Calculated properties

According to r2SCAN, Mo3VNa2K2O12 (P4mm) has an energy of formation of -2.25 eV per atom. At the r2SCAN+rVV10 level, NiAg4Te4 (P2_1/c) shows an energy of formation of -0.08 eV per atom. At the r2SCAN level, CuFe2Ge (F-43m) shows an energy of formation of 0.07 eV per atom. According to r2SCAN, Nb3InO6 (P-42_1m) has an energy of formation of -2.44 eV per atom. At the r2SCAN+rVV10 level, FeBSe3 (C2/m) shows an energy of formation of -0.18 eV per atom. At the r2SCAN level, Ga3Sc2N5 (Pmn2_1) shows an energy of formation of -1.20 eV per atom. According to r2SCAN+rVV10, Hg3B2H8Te2 (I2_12_12_1) (NSP calculation) has an energy of formation of 0.01 eV per atom. According to r2SCAN, AlInO (Pm) has an energy of formation of -1.76 eV per atom.